DFT results

[DFT-HSE06] tetragonal Ti4AuIn3 in P4/mmm, #123: density of states N(E) averaged over approximately EF ± 0.2 eV = 0.603 states/eV per atom
[DFT (LDA)] tetragonal Cr2FeGaN in P4/mmm, #123: density of states N(E) averaged over approximately EF ± 0.2 eV = 0.864 states/eV per atom, degree of spin polarisation around EF = -7.10 %, polycrystalline shear modulus in the Voigt-Reuss-Hill approximation = 138.2 GPa, Hill Young's modulus EH = 355.2 GPa, elastic modulus C11 = 576.3 GPa, elastic modulus C12 = 113.3 GPa
[DFT-PBEsol] tetragonal SrPd2SnP in I4mm, #107, +1.2% biaxial strain in the (001) plane: density of states N(E) averaged over approximately EF ± 0.2 eV = 0.427 states/eV per atom, ΔE vs. the undeformed cell = 1.778 meV per atom, mean biaxial stress (tension positive) = 1.294 GPa
[r2SCAN+SOC] CaAl2Sb in P4/mmm: density of states N(E) averaged over approximately EF ± 0.2 eV = 0.425 states/eV per atom
[vdW-DF3-opt1] tetragonal WPt7 in I4/mmm, #139: density of states N(E) averaged over approximately EF ± 0.2 eV = 1.049 states/eV per atom
[rev-vdW-DF2] monoclinic PdAgBr6 in C2/m, #12, +1.5% biaxial strain in the (001) plane, other dimensions held: density of states N(E) averaged over approximately EF ± 0.2 eV = 0.366 states/eV per atom
[DFT-PBEsol] orthorhombic BaCa2Al in Cmcm, #63: density of states N(E) averaged over approximately EF ± 0.2 eV = 1.103 states/eV per atom, polycrystalline shear modulus in the Voigt-Reuss-Hill approximation = 9.90 GPa, Hill Young's modulus EH = 25.62 GPa, Poisson's ratio (Hill) = 0.293, longitudinal sound speed in the polycrystalline material = 3.563 km/s, polycrystalline shear wave velocity = 1.926 km/s
[DFT (LDA)] trigonal ordered SbGaS0.5Se2.5 in P-3m1, #164: density of states N(E) averaged over approximately EF ± 0.2 eV = 0.181 states/eV per atom
[DFT-HSE06] trigonal V2C in P-3m1, #164: density of states N(E) averaged over approximately EF ± 0.2 eV = 0.319 states/eV per atom
[r2SCAN+SOC] tetragonal HfPd8 in I4/mmm, #139, +3% uniaxial strain along [001], other dimensions held: density of states N(E) averaged over approximately EF ± 0.2 eV = 0.919 states/eV per atom, ΔE vs. the undeformed cell = 9.247 meV per atom, uniaxial stress (tension positive) = 6.046 GPa
[DFT-HSE06] hexagonal SrAgAs in P-6m2, #187: density of states N(E) averaged over approximately EF ± 0.2 eV = 0.052 states/eV per atom, polycrystalline shear modulus in the Voigt-Reuss-Hill approximation = 29.38 GPa, Hill Young's modulus EH = 74.21 GPa, elastic modulus C11 = 122.0 GPa, elastic modulus C12 = 50.16 GPa, elastic modulus C13 = 14.57 GPa
[LDA (VWN)] Nb5Ta in P-62m: density of states N(E) averaged over approximately EF ± 0.2 eV = 1.381 states/eV per atom